First-principles data

Within BEEF-vdW on rev-vdW-DF2 geometries, an ordered monolayer of the phosphonic acid C12H27O3P (R-PO(OH)2 → RPO3H* + ½ H2, R = dodecyl) on pristine (110) facet of Ta (remark: not checked against measurements; a small difference, which magnifies errors) is found to have a ΔE$_{rxn}$ per additional molecule for a coverage change from 3.72 to 4.35 nm⁻² (exothermic if negative) of -3.8 eV and a ΔE$_{rxn}$ per additional molecule for a coverage change from 4.35 to 5.21 nm⁻² (exothermic if negative) of -1.3 eV.

Within rev-vdW-DF2, an ordered monolayer of the phosphonic acid C7H9O3P (R-PO(OH)2 → RPO3H* + H*, R = benzyl, H* on a surface anion) on bare α-Al2O3(0001) (remark: not checked against measurements; a small difference, which magnifies errors; at one density or more, protons moved, so the layer isn't quite the equation's product; at one density or more, the molecules pull a cation off the surface, and may etch it; at one density or more, includes a rearrangement of the surface) is found to have a ΔE$_{rxn}$ per additional molecule for a coverage change from 3.41 to 5.11 nm⁻² (exothermic if negative) of -2.2 eV.

An ordered monolayer of the carboxylic acid C5H10O2 (R-COOH → RCOO* + ½ H2, R = butyl) on pristine (111) facet of Pt was studied in r2SCAN+rVV10 on rev-vdW-DF2 geometries (remark: not checked against measurements; a small difference, which magnifies errors), where its ΔE$_{rxn}$ per additional molecule for a coverage change from 3.75 to 4.28 nm⁻² (exothermic if negative) equals -1.2 eV and its ΔE$_{rxn}$ per additional molecule for a coverage change from 4.28 to 5.00 nm⁻² (exothermic if negative) equals 0.2 eV.

Within optB88-vdW on rev-vdW-DF2 geometries, an ordered monolayer of the phosphonic acid C18H39O3P (R-PO(OH)2 → RPO3H* + ½ H2, R = octadecyl) on bare WC(0001), ending in W (remark: not checked against measurements; a small difference, which magnifies errors) is found to have a ΔE$_{rxn}$ per additional molecule for a coverage change from 3.42 to 3.90 nm⁻² (exothermic if negative) of -5.5 eV and a ΔE$_{rxn}$ per additional molecule for a coverage change from 3.90 to 4.55 nm⁻² (exothermic if negative) of -6.8 eV.

An ordered monolayer of the thiol C6HF5S (R-SH → RS* + ½ H2, R = pentafluorophenyl) on pristine (100) facet of Cu was studied in rev-vdW-DF2 (remark: not checked against measurements; without the metal adatoms that real thiolates bind; a small difference, which magnifies errors), where its ΔE$_{rxn}$ per additional molecule for a coverage change from 2.63 to 3.16 nm⁻² (exothermic if negative) equals -2.0 eV and its ΔE$_{rxn}$ per additional molecule for a coverage change from 3.16 to 3.94 nm⁻² (exothermic if negative) equals -2.2 eV.

An ordered monolayer of the phosphonic acid C6H6F9O3P (R-PO(OH)2 → RPO3H* + ½ H2, R = 1H,1H,2H,2H-perfluorohexyl) on pristine (111) facet of Ir was studied in BEEF-vdW on rev-vdW-DF2 geometries (remark: not checked against measurements; a thicker slab probably binds a little more strongly; a small difference, which magnifies errors), where its ΔE$_{rxn}$ per additional molecule for a coverage change from 2.24 to 2.62 nm⁻² (exothermic if negative) equals -2.2 eV and its ΔE$_{rxn}$ per additional molecule for a coverage change from 2.62 to 3.14 nm⁻² (exothermic if negative) equals -1.4 eV.

An ordered monolayer of the sulfonic acid C8H18O3S (R-SO3H → RSO3* + ½ H2, R = octyl) on clean RuAl(110) surface was studied in BEEF-vdW on rev-vdW-DF2 geometries (remark: not checked against measurements; r2SCAN+rVV10's magnetism here may be an artefact; a small difference, which magnifies errors), where its ΔE$_{rxn}$ per additional molecule for a coverage change from 3.19 to 3.99 nm⁻² (exothermic if negative) equals -2.4 eV.

An ordered monolayer of the aminosilane C16H37NSi (O-H* + R-SiMe2(NMe2) → O-SiMe2R* + HNMe2, R = dodecyl) on hydroxylated wurtzite ZnO(0001), with 5.6 bridging OH per nm² was studied in rev-vdW-DF2 (remark: not checked against measurements; the polar slab has an unscreened field; a small difference, which magnifies errors), where its ΔE$_{rxn}$ per additional molecule for a coverage change from 2.22 to 2.77 nm⁻² (exothermic if negative) equals -1.9 eV.

An ordered monolayer of the amine C4H11N (R-NH2 → RNH2*, R = butyl) on clean rutile SnO$_2$(110) was studied in BEEF-vdW on rev-vdW-DF2 geometries (remark: not checked against measurements; sensitive to the slab's thickness; a small difference, which magnifies errors), where its ΔE$_{rxn}$ per additional molecule for a coverage change from 2.33 to 3.11 nm⁻² (exothermic if negative) equals -1.1 eV.

Within r2SCAN+rVV10 on rev-vdW-DF2 geometries, an ordered monolayer of the carboxylic acid C13H10O2 (R-COOH → RCOO* + ½ H2, R = biphenyl-4-yl) on clean NiAl(110) surface (remark: not checked against measurements; a small difference, which magnifies errors) is found to have a ΔE$_{rxn}$ per additional molecule for a coverage change from 3.46 to 4.33 nm⁻² (exothermic if negative) of -2.9 eV.

An ordered monolayer of C6H6O (R-OH → RO* + H*, R = phenyl, H* on a surface anion) on bare m-WO$_3$(001) surface was studied in rev-vdW-DF2 (remark: not checked against measurements; a small difference, which magnifies errors; at one density or more, protons moved, so the layer isn't quite the equation's product), where its ΔE$_{rxn}$ per additional molecule for a coverage change from 1.84 to 3.69 nm⁻² (exothermic if negative) equals -1.4 eV.

An ordered monolayer of the phosphonic acid C12H24F3O3P (R-PO(OH)2 → RPO3H* + H*, R = 12,12,12-trifluorododecyl, H* on a surface anion) on adsorbate-free anatase TiO$_2$(101) was studied in optB88-vdW on rev-vdW-DF2 geometries (remark: not checked against measurements; a small difference, which magnifies errors), where its ΔE$_{rxn}$ per additional molecule for a coverage change from 2.58 to 3.45 nm⁻² (exothermic if negative) equals -3.4 eV.

An ordered monolayer of the amine C8H19N (R-NH2 → RNH2*, R = octyl) on clean GaN(10-10) surface was studied in r2SCAN+rVV10 on rev-vdW-DF2 geometries (remark: not checked against measurements; a small difference, which magnifies errors; at one density or more, protons moved, so the layer isn't quite the equation's product), where its ΔE$_{rxn}$ per additional molecule for a coverage change from 2.43 to 3.04 nm⁻² (exothermic if negative) equals -3.8 eV and its ΔE$_{rxn}$ per additional molecule for a coverage change from 3.04 to 4.06 nm⁻² (exothermic if negative) equals -2.0 eV.

Within optB88-vdW on rev-vdW-DF2 geometries, an ordered monolayer of the alkyne C6H10 (R-C≡CH → RCC* + ½ H2, R = butyl) on pristine (111) facet of Al (remark: not checked against measurements; a thicker slab binds a little more weakly; a small difference, which magnifies errors) is found to have a ΔE$_{rxn}$ per additional molecule for a coverage change from 3.63 to 4.15 nm⁻² (exothermic if negative) of -1.2 eV and a ΔE$_{rxn}$ per additional molecule for a coverage change from 4.15 to 4.84 nm⁻² (exothermic if negative) of -0.5 eV.

An ordered monolayer of the carboxylic acid C8H8O2 (R-COOH → RCOO* + H*, R = benzyl, H* on a surface anion) on clean AlN(10-10) surface was studied in BEEF-vdW on rev-vdW-DF2 geometries (remark: not checked against measurements; a small difference, which magnifies errors), where its ΔE$_{rxn}$ per additional molecule for a coverage change from 2.59 to 3.24 nm⁻² (exothermic if negative) equals -5.0 eV and its ΔE$_{rxn}$ per additional molecule for a coverage change from 3.24 to 4.32 nm⁻² (exothermic if negative) equals -2.4 eV.

Within optB88-vdW on rev-vdW-DF2 geometries, an ordered monolayer of the carboxylic acid C7H6O2 (R-COOH → RCOO* + H*, R = phenyl, H* on a surface anion) on clean MgO(100) surface (remark: not checked against measurements; a small difference, which magnifies errors) is found to have a ΔE$_{rxn}$ per additional molecule for a coverage change from 3.25 to 3.79 nm⁻² (exothermic if negative) of -2.7 eV and a ΔE$_{rxn}$ per additional molecule for a coverage change from 3.79 to 4.55 nm⁻² (exothermic if negative) of -1.8 eV.

Within r2SCAN+rVV10 on rev-vdW-DF2 geometries, an ordered monolayer of C6H6O (R-OH → RO* + H*, R = phenyl, H* on a surface anion) on bare β-Ga$_2$O$_3$(010) (remark: not checked against measurements; the uncoated surface has a lower, rebuilt form; a small difference, which magnifies errors) is found to have a ΔE$_{rxn}$ per additional molecule for a coverage change from 2.91 to 4.37 nm⁻² (exothermic if negative) of -1.9 eV.

An ordered monolayer of the alcohol C12H26O (R-OH → RO* + H*, R = dodecyl, H* on a surface anion) on clean rutile GeO$_2$(110) was studied in r2SCAN+rVV10 on rev-vdW-DF2 geometries (remark: not checked against measurements; sensitive to the slab's thickness; a small difference, which magnifies errors; at one density or more, protons moved, so the layer isn't quite the equation's product), where its ΔE$_{rxn}$ per additional molecule for a coverage change from 2.80 to 3.74 nm⁻² (exothermic if negative) equals -2.5 eV and its ΔE$_{rxn}$ per additional molecule for a coverage change from 3.74 to 4.20 nm⁻² (exothermic if negative) equals -1.0 eV.